Computed values

Within r²SCAN with half a core hole, an O atom (neighbours Ga at 1.84 Å (which has 4 O), Ga at 1.88 Å (5 O), Ga at 1.95 Å (6 O)) in Ga$_{2}$O$_{3}$ in the amorphous state (defect-free, quenched sample 6, 1 eV broadening, energy scale calibrated to ZnO's measured peak) (remark: not checked against measurements; a learned potential made the glass) is found to have a peak cross-section of the O K-edge absorption (1st of 2 peaks) of 0.87 Mb and a peak cross-section of the O K-edge absorption (2nd of 2 peaks) of 1.18 Mb.
The ligand transfer F* + AlCl(CH3)2 → Cl* + AlF(CH3)2, which hands Cl to a top Pb atom (originally bonded to 7 F) on β-PbF2(111) (1.35 nm² cell) was studied in rev-vdW-DF2//r²SCAN+rVV10 (remark: not checked against measurements; may include a rearrangement of the surface), where its reaction energy (from the most strongly bound state found to the separated products) equals 2.07 eV.
Within B3LYP-D4/C-PCM, the second intermediate in the aqueous oxidation of the Si-H bond of Si(SiH3)2(OH)-H (a cluster model of silicon) by H2O2 with HCl (3 further explicit waters, etchant at 1 mol/L, its parts already together, multistep oxidation; at this point: adduct) is found to have a Si-H distance (bond to the leaving group) of 1.477 Å.
Within r²SCAN+rVV10//rev-vdW-DF2, Hf(CH3O)(MeCp)2(NH2) adsorbed on Hf/N-terminated HfN(100) (remark: the same calculation in rev-vdW-DF2 missed its lab check) is found to have a formation energy (against Hf(s), CH4(g), H2O(g), NH3(g) and H2(g)) of 8.09 eV.
Within ωB97M-V without VV10//ωB97X-D3(BJ), gaseous BMe2(NiPr2) (name: (diisopropylamino)dimethylborane) (remark: not checked against measurements) is found to have a mean static electronic polarizability of 18.2 Å³.
the gas-phase abstraction Mo(PhEt)2 + CH3 → Mo(cyclo[C(CHCH3)CHCHCHCHCH])(PhEt) + CH4 (PhEt: ethylbenzene) was studied in r²SCAN-D4//ωB97X-D3(BJ) (remark: the same calculation in ωB97M-V missed its lab check on transition metals' reaction enthalpies), where its reaction enthalpy at 298 K equals -76.6 kJ/mol.
Within r²SCAN on HSE06 geometries, a pair made of a gallium vacancy and hydrogen at an interstitial site in zincblende gallium phosphide in F$\bar{4}$3m (charge -1, spin 1/2, about Cs symmetry, nucleus: P with 4 Ga at 2.36 to 2.38 Å, 3.8 Å from the atom with the most spin) is found to have a net spin on the atom (in its Voronoi cell) of 0.040 electrons.
a shorted capacitor of polar (Pca21) Hf0.5Zr0.5O2 (001) between Mo(110) electrodes (8 cation planes thick, ordered alloy, bcc Mo strained to fit the film, abrupt single-domain model, polarization counted from cubic fluorite, with Pt in place of the metal of the electrode's first plane at its top interface, at the top electrode) was studied in PBEsol with a finer k-mesh on r²SCAN+rVV10 geometries (remark: the same calculation in r2SCAN+rVV10 missed its lab check; an electrode reconstructed; includes any change in the interface's bonding), where its change in the electron barrier on polarization switching (pointing away from the electrode minus toward it) equals -0.95 eV.
Within LAK on r²SCAN geometries, an O atom (bonded to 3 In and 1 Ga; 2.99 Å from the defect) at an O vacancy holding one H (charge +1; as H on metal; the missing O was bonded to 2 In and 2 Ga; nearest metals Ga at 1.8 Å, In at 2.2 Å, Ga at 2.3 Å, In at 2.4 Å and Ga at 3.4 Å) in amorphous InGaO_x (In/Ga = 2/1) (remark: such values missed their lab check; a learned potential made the glass; the structure isn't a minimum in HSE06; the sign means little, as η is near 1) is found to have a quadrupole coupling C_Q of ¹⁷O of -3.11 MHz.
A Cl atom (bonded to Si) of intact adsorbed SiHCl3 on clean Al(111) (coverage 0.91 per nm²) was studied in RPBE ΔSCF on r²SCAN+rVV10 geometries (remark: not checked against measurements; partly dissociated, with a bond stretched by over 18%; at best metastable, as a reacted form is lower; a charge-transfer final state, so the main line may lie higher), where its core-level Cl 2p3/2 binding-energy shift (relative to Cl bonded to Si in gaseous SiHCl3, after adding the adsorbate-free surface's work function) equals -3.35 eV.
The reaction Hf(Me2amd)* + F* + H(Me2amd)(g) → Hf(Me2amd)2* + HF(g) (Me2amd = N,N'-dimethylacetamidinate) at a top Hf atom (originally bonded to 6 F) on HfF$_{4}$($\bar{1}$11) slab (1.78 nm² cell) was studied in rev-vdW-DF2//r²SCAN+rVV10 (remark: not checked against measurements), where its reaction energy of the ligand's uptake equals 0.08 eV.
the gas-phase dissociative electron attachment e⁻ + NbF4(OiPr) → NbF3(OiPr) + F⁻ was studied in ωB97M-V//ωB97X-D3(BJ) (remark: not checked against measurements), where its thermochemical threshold energy at 0 K equals 2.02 eV.
Within harmonic transition-state theory on r²SCAN+rVV10//rev-vdW-DF2, the reaction Ti(NH2)Cp2* → TiCp2(NH)* + H* on N/Ti-terminated TiN(100) (remark: the same calculation in rev-vdW-DF2 missed its lab check on barriers) is found to have a log10 of the forward rate constant in s⁻¹ (200 °C) of 2.6, a log10 of the forward rate constant in s⁻¹ (300 °C) of 4.4, a log10 of the forward rate constant in s⁻¹ (400 °C) of 5.7 and a log10 of the backward rate constant in s⁻¹ (300 °C, per site at unit coverages) of 6.0.
A Ga atom (with a share of the trapped electrons; neighbours O at 1.87, 1.91 and 1.94 Å; nearest metal Ga at 2.47 Å; 1.45 Å from the defect) at an O vacancy (charge 0; the missing O was bonded to 3 Ga; nearest metals Ga at 1.4 Å, Ga at 1.7 Å, Ga at 2.1 Å, Ga at 3.1 Å and Ga at 3.6 Å) in amorphous InGaO_x (In/Ga = 1/5) was studied in DFT (r2SCAN) (remark: such values missed their lab check; a learned potential made the glass), where its quadrupole coupling C_Q of ⁷¹Ga equals -21.0 MHz and its field-gradient asymmetry η equals 0.82.
Within optB88-vdW//rev-vdW-DF2, Mo(NH$_{3}$)P(PF$_{3}$)* dissociation to Mo(NH$_{3}$)(PF$_{3}$)* and P* on the Mo/N termination of β-Mo$_{2}$N(001) (remark: the same calculation in rev-vdW-DF2 missed its lab check) is found to have an activation barrier from the adsorbed reactant of 0.71 eV.
Ni on Ti's site in anatase TiO2 in I41/amd (charge +1, spin 1/2, about Cs symmetry, nucleus: O with 1 Ni at 1.88 Å and 2 Ti at 1.96 to 1.99 Å, 2.6 Å from the atom with the most spin, mean of 2 alike) was studied in DD-PBE0 on HSE06 geometries (remark: a lower, rearranged state exists), where its isotropic ¹⁷O hyperfine coupling a equals -7.52 MHz, its axial ¹⁷O hyperfine coupling b (A∥ = a + 2b) equals -6.56 MHz, its quadrupole coupling eQVzz/h of ¹⁷O equals -6.89 MHz and its net spin on the atom (in its Voronoi cell) equals 0.031 electrons.